Simulation summary

PdTe2 in P-3m1, (11-20) surface, 4.0 Å film
functional: PBE
surface energy: 0.41 J/m2

Nb2CN in Imm2, (100) surface, 9.0 Å thick
functional: PBEsol
remark: doubtful: it includes the strain energy of another functional's geometry
surface energy: 3.08 J/m2

GeSiP2 in Cm, (010) surface, 5.2 Å thick
functional: BLYP
remark: doubtful: it includes the strain energy of another functional's geometry
surface energy: 0.42 J/m2

K3AuGe4 in Pmmn, (100) surface, 9.9 Å film
functional: r2SCAN
remark: doubtful: it includes the strain energy of another functional's geometry
surface energy: 0.39 J/m2

NiFeMn in P3m1, (11-20) surface, 4.9 Å thick
functional: r2SCAN
remark: doubtful: it includes the strain energy of another functional's geometry
surface energy: 3.13 J/m2

Al4Ni3 in C2/m, (001) surface, 13.7 Å thick
functional: PBE
surface energy: 1.40 J/m2

PbNa6O5 in I4mm, (100) surface, 7.8 Å thick
functional: PET-OMAD-S+D3(BJ) (machine-learned potential)
surface energy: 1.30 J/m2

Pd2SrP2 in I4/mmm, (100) surface, 6.3 Å thick
functional: r2SCAN
surface energy: 0.96 J/m2

InSc4N5 in C2/m, (100) surface, 18.4 Å thick
functional: MACE-MPA-0 (machine-learned potential)
surface energy: 2.75 J/m2

Sc2In2AlN5 in C2/m, (100) surface, 4.6 Å film
functional: r2SCAN
surface energy: 2.61 J/m2

WNbSi4 in I41/amd, (001) surface, 16.0 Å film
functional: PBE
remark: doubtful: it includes the strain energy of another functional's geometry
surface energy: 2.22 J/m2

CuAg in P4/nmm, (110) surface, 5.9 Å thick
functional: LDA
remark: doubtful: it includes the strain energy of another functional's geometry
surface energy: 1.50 J/m2

tetragonal WSi2 in I4/mmm, (101) surface, 14.9 Å film
functional: AM05
remark: doubtful: it includes the strain energy of another functional's geometry
surface energy: 2.53 J/m2

β-germanium nitride in P63/m, (0001) surface, 4.7 Å thick
functional: LDA
remark: doubtful: it includes the strain energy of another functional's geometry
surface energy: 2.43 J/m2

MnP-type zirconium monotelluride in Pnma, (100) surface, 3.7 Å thick
functional: MACE-MPA-0 (machine-learned potential)
surface energy: 1.12 J/m2

TiMoC in I-4m2, (100) surface, 4.3 Å film
functional: PBE
surface energy: 2.01 J/m2

Al3Ni2Co in P-3m1, (10-10) surface, 10.5 Å thick
functional: PBEsol
surface energy: 2.25 J/m2

B2NP in R3m, (11-20) surface, 4.4 Å thick
functional: PET-OMAD-S (machine-learned potential)
surface energy: 1.14 J/m2

alpha-Ti in P63/mmc, (0001) surface, 16.2 Å film
functional: LDA (VWN)
remark: doubtful: it includes the strain energy of another functional's geometry
surface energy: 2.16 J/m2
observed: Ti (P63/mmc): mean surface energy = 1.7 J/m²

Au4Ti in I4/m, (110) surface, 13.7 Å thick
functional: SevenNet-0 (machine-learned potential)
surface energy: 0.66 J/m2

FePtNi2 in Pmmm, (110) surface, 4.2 Å film
functional: LDA
remark: doubtful: it includes the strain energy of another functional's geometry
surface energy: 2.25 J/m2

Al3CoTi2 in P4mm, (110) surface, 8.2 Å thick
functional: RPBE
remark: doubtful: it includes the strain energy of another functional's geometry
surface energy: 1.43 J/m2

TaTiC2 in R-3m, (11-20) surface, 6.2 Å thick
functional: PBE
remark: doubtful: it includes the strain energy of another functional's geometry
surface energy: 3.63 J/m2

PdPtSi2 in Pmc21, (010) surface, 6.1 Å thick
functional: SevenNet-0 (machine-learned potential)
surface energy: 1.34 J/m2